When one chlorine atom on free-standing single-layer hexagonal BN containing a single nitrogen vacancy (faces of the relaxed defect differ, and one is labelled the upper face) is calculated with rev-vdW-DF2 on r²SCAN+rVV10 geometries (remark: r2SCAN+rVV10 missed the one such barrier measured; partly strain, at r2SCAN+rVV10's lattice constant), the ΔE from the free atom to the saddle point for through-sheet diffusion is 0.77 eV, the energy relative to ½ Cl2 at the transition state for passing through is 2.19 eV and the TS energy for passing through the layer relative to the pristine-layer adatom is 1.51 eV.
When one Si atom on free-standing graphene with a four-atom hole (one C and its three neighbours) is calculated with RPBE-D3(0) on r²SCAN+rVV10 geometries (remark: r2SCAN+rVV10 missed the one such barrier measured; bonds of the sheet break open; partly strain, at r2SCAN+rVV10's lattice constant), the ΔE from the free atom to the saddle point for through-sheet diffusion is -2.22 eV and the TS energy for passing through the layer relative to the pristine-layer adatom is -1.79 eV.